Compound; Symmetry; Case; Theory; Incompressibility [GPa]; observed
D03 Fe₃Ga; -; -; PET-OMat-S (machine-learned potential); 104; -
Rb2BrI; P4/mmm; on the lattice of Cs2BrI; DFT-LDA; 14; -
CuAlSiSe4; I-4; -; PET-OMat-S (machine-learned potential); 41; -
rock-salt HgTe; -; rock-salt (B1) input geometry; PET-OMat-S (machine-learned potential); 52; HgTe (F-43m): bulk modulus = 47.59 GPa
CsRbTiCl₆; F4̄3m; -; SevenNet-0 (machine-learned potential); 10; -
GaAlP₂; P3m1; -; GFN1-xTB (tight binding); 68; -
body-centered cubic Na; -; -; PBEsol+D3(BJ); 10; bulk modulus = 7 GPa
CoPtNi; P3m1; -; EAM (force field); 187; -